Calculated properties

Compound  Space group  System  Theory  Remark  Result
L10 NiFe  -  -  HSE06  -  computed bandgap energy 0.00 eV
Zr3Co2In3  P31m  neutral Co vacancy, 24-atom cell, from the pure elements  r2SCAN+rVV10  -  E_f 0.92 eV
magnesium telluride (MgTe)  P4_2/mnm, no. 136  (100) face, 15.5 Å film  WC  doubtful: it includes the strain energy of another functional's geometry  E_surf 0.22 J/m2
(001) Ti2Sn surface  Cmcm, no. 63  6.6 Å film  r²SCAN  -  average nearest-neighbor distance 2.825 Å; z_max − z_min of the slab's atomic positions 4.631 Å; shortest interatomic distance 2.778 Å